At the r2SCAN on HSE06 geometries level, the Zr self-interstitial (Zr_i) in monoclinic zirconium dioxide (P21/c) (charge +1, spin 1/2, about C1 symmetry, nucleus: O with 4 Zr at 2.13 to 2.26 Å, 4.7 Å from the atom with the most spin) shows a quadrupole coupling eQVzz/h of ¹⁷O of -0.65 MHz and a net spin on the atom (in its Voronoi cell) of 0.016 electrons.

At the HSE06 level, a Si vacancy near the interface of SiO2 on Si0.75Ge0.25(001) strained to Si (4.8 Å into the Si0.75Ge0.25 from interface 2, at a site bonded to 1 Ge + 3 Si) (remark: one site in one model; a nearby site is lower; a lower state of another sort isn't counted; this method missed its lab check) shows a transition level above valence band of Si0.75Ge0.25 (0/-1) of 0.52 eV, a transition level below conduction band of Si0.75Ge0.25 (0/-1) of 0.39 eV, a transition level above valence band of amorphous SiO2 (0/-1) of 4.93 eV and a transition level below conduction band of amorphous SiO2 (0/-1) of 2.55 eV.

At the ωB97X-V level, the transition state for gas-phase addition of CH3OH to WOCl4 to form W(CH3O)(OH)Cl4 (on the singlet surface) shows a magnitude of the imaginary frequency of 1408 cm-1 and a total Hirshfeld charge on the first reactant's atoms of -0.11 e.

According to r2SCAN+rVV10, the band of the bend of GeH bonded to three Ge (8 modes per cell) on Ge(100)-2×1 saturated with one OH and one H per dimer (OH groups aligned on one side of the row) (cell area 1.3 nm²) (remark: not checked against measurements; this method's intensities are noisy on Si and Ge, and weak ones by twofold or more) has an infrared intensity (per cell, field normal to the surface) of 3.6 km/mol.

At the r2SCAN on HSE06 geometries level, Ga-site B (B_Ga) in gallium nitride (charge +1, spin 1/2, about C3v symmetry, nucleus: Ga with 4 N at 1.93 to 1.94 Å, 1.93 Å from the atom with the most spin, mean of 3 alike) (remark: the isotropic part lacks core polarization; in a test radical the isotropic part was over 25% off the all-electron value) shows an isotropic ⁶⁹Ga hyperfine coupling a of -100 MHz and an axial ⁶⁹Ga hyperfine coupling b (A∥ = a + 2b) of -0.45 MHz.

According to LDA, polar orthorhombic (Pca21) ZrO2 with Ge on 6.25% of the cation sites ((111) thin film, in-plane biaxial strain -1%, one Zr30Ge2O64 quasirandom supercell, homogeneous ferroelectric switching along the polar/spacer layer-exchange path) (remark: not checked against measurements) has a switching barrier of 14.9 meV per formula unit, an energy of the reversed state relative to the start, with the dopants left in place of 0.0 meV per formula unit and a spontaneous polarization (half the charge switched along c) of 50.2 μC/cm².

At the ωB97M-V//ωB97X-D3(BJ) level, the gas-phase dissociation MoBr2(CO)3⁺ → MoBr(CO)3⁺ + Br (remark: not checked against measurements; far from the other functionals) shows a dissociation energy at 0 K of 2.58 eV.

At the HSE06 ΔSCF level, an O atom (bonded to 1 H at 1.05 Å and 2 Si at 1.72 to 1.73 Å; bonded to the added H; 4.2 Å into the amorphous SiO2 from the interface) at interstitial H (charge +1; 4.8 Å into the amorphous SiO2 from the interface) in a stack of SiO2/Si0.5Ge0.5(001) strained to Si (remark: atoms' shifts narrowly missed their lab check; one small model of the interface; the alloy is an ordered stand-in) shows a core-level O 1s binding-energy shift (relative to the same atom without the defect) of 3.15 eV.

According to PBEsol on HSE06 geometries, Sn-site Mg (Mg_Sn) in rutile tin dioxide (charge +1, spin 3/2, about Cs symmetry, nucleus: Sn with 6 O at 2.02 to 2.20 Å, 2.2 Å from the atom with the most spin, mean of 2 alike) (remark: a lower, rearranged state exists; the ground state is unsure; not a gapped ground state in this method) has a net spin on the atom (in its Voronoi cell) of -0.006 electrons.

At the rev-vdW-DF2 level, Hf(N(CH3)2)2Cp adsorbed on Si-terminated HfSi(210) (axes b < c < a) shows a longest C-C bond length within the adsorbate of 1.42 Å.

According to r2SCAN, an O2_i molecule in a-In-Ga-Zn-O at an In:Ga:Zn atomic ratio of 3:2:1 (adjacent to a void, where the 0 charge state is a spin-triplet O2 molecule with one O coordinated to In at 2.63 Å and the other to no cation, EF at the conduction band edge, with respect to gaseous O2) (remark: a learned potential made the glass; not checked against measurements, and a related check on crystals missed; without dispersion; one site in one model) has a formation energy (charge 0) of 0.53 eV, a formation energy (charge -1) of -0.13 eV and a formation energy (charge -2) of -0.11 eV.

According to harmonic transition-state theory on r2SCAN+rVV10//rev-vdW-DF2, Mo(HI)N* → MoN* + HI* on the Mo/N-terminated β-Mo2N(001) surface (remark: the same calculation in rev-vdW-DF2 missed its lab check on barriers) has a log10 of the forward rate constant in s⁻¹ (200 °C) of 8.5, a log10 of the forward rate constant in s⁻¹ (300 °C) of 9.2, a log10 of the forward rate constant in s⁻¹ (400 °C) of 9.7 and a log10 of the backward rate constant in s⁻¹ (300 °C, per site at unit coverages) of 11.4.